Calculated properties

Formula & Space group & Method & Bulk modulus B [GPa] \\
\hline
ZnNi2O3(O2) & C2/m & r²SCAN & 97 \\
Sr3Ir8Ge7Si & P4mm & r²SCAN & 102 \\
wolframite-type ZnMoO4 & - & r²SCAN & 148 \\
GaZr4P2Te4 & P2/m, no. 10 & r²SCAN & 42 \\